Calculated properties

[r2SCAN ΔSCF on r2SCAN+rVV10 geometries] a-SiO2 (4.1 OH/nm²), Ru atom (bonded to 3 O of the surface) of the adsorbed product of the step O-H* + O-Ru(EtCp)* → (O)2Ru* + EtCpH (earlier: Ru(EtCp)(dmpd) binds at O-H and loses dmpd as Hdmpd; dmpd = 2,4-dimethylpentadienyl), surface concentration Γ = 0.69 nm⁻² (remark: not checked against measurements; one small patch, and a learned potential made the glass; the surface is metastable, as it has a lower form; the product may have lower forms; less sure, as electrons probably drifted into a level that the hole pulls down; about the mean of a spin-split line; functionals disagree widely; less sure for a transition metal in a compound): core-level Ru 3d5/2 binding-energy shift (relative to Ru bonded to 10 C in gaseous Ru(EtCp)(dmpd)) = 3.14 eV, final-state (screening) part of the Ru 3d5/2 shift (relative to Ru bonded to 10 C in gaseous Ru(EtCp)(dmpd)) = 0.68 eV
[RPBE ΔSCF on r2SCAN+rVV10 geometries] bare RuAl(110), surface Ru atom (bonded to 6 Al and 4 Ru, and to 2 C of the adsorbate; 0.2 Å above the adsorbate-free surface's top heavy atom; one of 3 alike) beside intact adsorbed (benzene)(1,3-cyclohexadiene)ruthenium, coverage 1.00 per nm² (remark: its lab check passed, but had no case like this; partly dissociated, with a bond stretched by over 18%; at best metastable, as a reacted form is lower): Ru 3d5/2 binding energy shift relative to the substrate peak = 0.31 eV